DFT results

An interstitial Fe atom in corundum (Al2O3) (charge 0, spin 1, about S6 symmetry) was studied in PBEsol on HSE06 geometries, where its summed spin population Σρ(Al) equals -0.05 electrons, its summed spin population Σρ(Fe) equals 1.88 electrons and its summed spin population Σρ(O) equals 0.17 electrons.

Within DD-PBE0 on HSE06 geometries, a vacancy of Al next to interstitial H in wurtzite AlN (space group P63mc) (charge 0, spin 1, about Cs symmetry) is found to have a summed spin population Σρ(Al) of 0.01 electrons, a summed spin population Σρ(H) of 0.01 electrons and a summed spin population Σρ(N) of 1.98 electrons.